DFT results

With PBEsol on r²SCAN+rVV10 geometries, we obtain for a free-standing brookite TiO2(001) slab with 6 cation layers (indices for (a, b, c) = (9.2, 5.4, 5.1) Å, substitutional NH on O sites, 2 per 50 Å² on each side) (remark: not checked against measurements; these methods wrongly put other TiO2 phases below rutile) an energy relative to the bulk rutile (P42/mnm) phase and free NH3 and H2O at 0 K of 374.2 meV per cation and a bulk energy difference ΔE (parent crystal minus P42/mnm rutile) of -41.9 meV per cation.